transition-state theory on HSE06-D3(BJ)//r2SCAN+rVV10 with a CCSD(T) cluster correction predicts that the reaction O-H* + Si3H8 → O-SiH2(SiH3)* + SiH4 (first ligand exchange) on SiO2 (amorphous, OH coverage 4.1 nm⁻²) (cell area 1.45 nm²) (remark: r2SCAN+rVV10 missed its lab check on barriers; one patch of a glass that a learned potential made) has a log10 of the gas-surface reaction rate per available site (s⁻¹) at a reactant partial pressure of 1 Torr and 100 °C of -17.3, a log10 of the gas-surface reaction rate per available site (s⁻¹) at a reactant partial pressure of 1 Torr and 200 °C of -13.7, a log10 of the gas-surface reaction rate per available site (s⁻¹) at a reactant partial pressure of 1 Torr and 300 °C of -11.3, a log10 of the gas-surface reaction rate per available site (s⁻¹) at a reactant partial pressure of 1 Torr and 400 °C of -9.6, a common logarithm of the rate coefficient in s⁻¹ for reaction from the adsorbed state at T = 100 °C of -15.2 and a common logarithm of the rate coefficient in s⁻¹ for reaction from the adsorbed state at T = 200 °C of -9.4.